First-principles data

When Mo2WSTe2Se3 (space group Cm, monoclinic) is calculated with HSE06 (remark: doubtful: it includes the strain energy of another functional's geometry), the alloy formation enthalpy from the Cm parent compounds WMo2SSe5 and WMo2STe5 is 2.143 meV atom⁻¹.